Compound	Space group	System	Functional	Remark	Result
single-silanol-terminated (101) surface of α-cristobalite SiO2 with a hydroxyl density of 4.9 nm⁻²	-	etch step (*O)SiF3 + HBr(g) → *OH + SiBrF3(g) (HBr breaking the last Si-O back bond; once the site has reacted with 2 HF), supercell cross-section 1.63 nm²	RPBE//r2SCAN+rVV10	r2SCAN+rVV10 missed its lab check on barriers; a higher saddle may lie on the way; the saddle covers only a later part of the step	forward barrier from the adsorbed state 1.23 eV
rutile SnO2	P42/mnm	Ga on Sn's site next to Ta on Sn's site, charge +1, spin 1/2, about Cs symmetry, nucleus: O with 1 Ga at 2.16 Å and 2 Sn at 2.19 to 2.21 Å, with the most spin	PBEsol on HSE06 geometries	-	¹⁷O Fermi contact term -17.8 MHz; anisotropic ¹⁷O hyperfine coupling constant b (A∥ = a + 2b) -66.1 MHz; ¹⁷O quadrupolar coupling constant CQ -2.90 MHz; Voronoi spin population of the atom 0.464 electrons
non-crystalline In-Zn oxide of metal composition In:Zn = 2:1	-	O atom (neighbours In at 2.14 Å (which has 5 O), In at 2.17 Å (6 O), In at 2.19 Å (5 O), In at 2.25 Å (5 O); 2.91 Å from the defect) at an O vacancy (charge +2; the missing O was bonded to 2 In and 2 Zn; nearest metals Zn at 2.0 Å, In at 2.2 Å, Zn at 2.3 Å, In at 2.4 Å and In at 3.6 Å)	DFT (r2SCAN)	not checked against measurements; a learned potential made the glass; includes a lasting rearrangement of the glass; without the cell's charged background, about 0.2 eV higher per unit of positive charge; with the core hole its sign may differ	initial-state contribution to the O 1s binding energy shift from the average over O atoms in the defect-free film 0.72 eV; initial-state O 1s core-level binding energy shift relative to the same atom in the defect-free structure 0.76 eV
ordered Hf0.5Zr0.5O2	Pc	complex of an oxygen vacancy and a substitutional tantalum impurity at the hafnium site, polar orthorhombic phase, Hf and Zr in alternate (001) planes, charge 0, spin 1/2, on the O site with 2 Hf and 2 Zr at a mean 2.19 Å, about C1 symmetry, nucleus: Ta with 6 O at 2.03 to 2.18 Å, part of the defect and with the most spin	hybrid DFT (HSE06)	-	Voronoi spin population of the atom 0.613 electrons; s-projected spin magnetization within the atom's PAW sphere 0.087 electrons; p contribution to the site's PAW-sphere spin magnetisation 0.003 electrons; Nd↑ − Nd↓ in the atom's PAW sphere 0.547 electrons; f-orbital spin population in the atom's PAW sphere 0.001 electrons
bare (0001)-oriented Ru	-	loss peak (mostly the antisymmetric deformation of CH3 bonded to N) in the infrared difference spectrum (after less before, reacting groups only, field normal to the surface, 20 cm-1 line width) of the step NMe2* → MeN=CH2* + H* (earlier: NMe2 is adsorbed alone), supercell cross-section 1.0 nm²	r2SCAN+rVV10	such values missed their lab check in r2SCAN+rVV10; the product may have lower forms	vibrational frequency in the harmonic approximation 1491 cm⁻¹
adsorbed HF on the mixed Ru/Si-terminated (110) surface of CsCl-type RuSi with a precoverage of 14.4 F atoms per nm²	-	cell cross-section 0.97 nm^2	rev-vdW-DF2	this method missed its lab check on clean surfaces; the surface itself rearranges; the layer rearranges into a lower form than its reference; an adsorbed state may be short-lived; the layer has a lower arrangement that the search missed; the search may have missed a lower arrangement of the layer; may include a further rebuilding of the surface; the layer is metastable; it binds differently on the clean surface	change in adsorption energy relative to the clean surface (positive = weaker binding) -0.13 eV
shorted MIM capacitor with a wurtzite AlN(0001) dielectric and Pt(111) electrodes	-	8 cation planes thick, fcc Pt strained to fit the film, abrupt single-domain model, with 1/3 N removed and 1/3 O added for each outermost cation at its top interface, polarized away from the top interface, at the interface that the polarization points away from	r2SCAN+rVV10	not checked against measurements; an electrode reconstructed	interfacial separation (outermost film cations to first electrode plane) 2.80 Å; intralayer buckling of the electrode's 1st layer 0.36 Å; total Bader charge in the interface-side half of the electrode slab 0.41 e/nm²; avg. Bader charge, outermost film N -1.99 e; avg. Bader charge, outermost film O -1.68 e; maximum protrusion of film nitrogen beyond the film's outermost cations 0.53 Å
amorphous In-Ga oxide (In:Ga = 1:1)	-	Ga atom (neighbours O at 1.81, 1.88 and 1.97 Å; H at 1.56 Å; nearest metal Ga at 2.77 Å; 1.56 Å from the defect) at an O vacancy holding one H (charge -1; as H on metal; the missing O was bonded to 1 In and 2 Ga; nearest metals Ga at 2.0 Å, Ga at 2.2 Å, In at 2.3 Å, In at 2.8 Å and In at 3.5 Å)	HSE06 ΔSCF on r2SCAN geometries	not checked against measurements; a learned potential made the glass; metals trap two of the electrons, and in HSE06 such forms are almost never as stable as charge +1; includes a lasting rearrangement of the glass; without the cell's charged background, about 0.2 eV higher per unit of positive charge	Ga 2p core-level shift (CLS) from the mean Ga binding energy in the pristine film 0.40 eV
HfSiO4	I41/amd	Si on Hf's site next to Si on Hf's site, charge -1, spin 1/2, about C1 symmetry, nucleus: Si with 4 O at 1.67 to 2.07 Å, part of the defect and with the most spin	r2SCAN on HSE06 geometries	this charge is never the stable one	Voronoi spin population of the atom 0.580 electrons
shorted MIM capacitor with a wurtzite Al0.67Sc0.33N(0001) dielectric and Mo(110) electrodes	-	8 cation planes thick, ordered alloy with zigzag chains of the rarer cation, bcc Mo strained to fit the film, abrupt single-domain model, polarized from bottom to top, with one N vacancy in the outermost layer at the top interface, one per 83 Å², neutral cell, planes counted from the interface that the polarization points away from	r2SCAN+rVV10	not checked against measurements	defect-induced band shift in cation layer 1 with respect to the Fermi level -0.01 eV; defect-induced band shift in cation layer 2 with respect to the Fermi level -0.04 eV; defect-induced band shift in cation layer 3 with respect to the Fermi level -0.08 eV; defect-induced band shift in cation layer 4 with respect to the Fermi level -0.13 eV; defect-induced band shift in cation layer 5 with respect to the Fermi level -0.19 eV; defect-induced band shift in cation layer 6 with respect to the Fermi level -0.21 eV
WCl5 adsorption on fluorinated β-Ga2O3(010) (2.9 F_t and 8.7 F_br per nm²)	-	molecular adsorption, coverage 0.73 nm⁻²	HSE06-D3//r2SCAN+rVV10	not checked against measurements; the surface is metastable, as it has a lower form; at best metastable, as a reacted form is lower in r2SCAN+rVV10; a bond of the surface opens	binding energy to the surface (negative if bound) -2.27 eV
tetragonal BTO	-	substitutional calcium impurity at the titanium site, under the most favourable growth conditions for the dopant, Δμ_Ca = -5.31 eV and Δμ_Ti = -8.88 eV relative to the elemental phases	r2SCAN with HSE06 band edges + a polaron self-interaction correction	the perfect host is probably unstable at 0 K; not checked against measurements	formation energy (charge -1, Fermi level at VBM) 2.92 eV